- fluorinated ($\bar{1}$11) facet of m-HfO$_{2}$ (θ_F = 18.3 nm⁻²), surface Hf atom (bonded to 3 O and 4 F, and to O of the adsorbate; 2.1 Å below the adsorbate-free surface's top heavy atom) beside intact adsorbed MeOH, adsorbate coverage of 0.76 per nm²: PBEsol ΔSCF on r²SCAN+rVV10 geometries (remark: its lab check passed, but had no case like this; the surface is metastable, as it has a lower form; its calibration, in a metal, may not carry over; a bond of the surface opens; less sure for a transition metal in a compound) Hf 4f7/2 core-level binding energy (CLBE, from the surface's pre-adsorption vacuum level, aligned to one measured peak) 24.26 eV